compound  system  theory  remark  bond length from Cu to the ligand's ring N [Å]  shortest bond length from Cu to water [Å]  longest bond length from Cu to water [Å]
[Cu(C2H3N3)(H2O)5]²⁺(aq)  octahedral, doublet, ligand bound by 1 ring N, protonated at ring N; ligand, in any protonation state: 1,2,3-triazole  B3LYP-D4/C-PCM with no outer waters  -  1.985  2.017  2.315
uncharged aqueous species [Cu(CHN4)(H2O)2]  T-shaped, singlet, ligand bound by 1 ring N; ligand, in any protonation state: tetrazolate  B3LYP-D4/C-PCM with no outer waters  a structure keeps a stray imaginary mode  1.898  1.943  2.545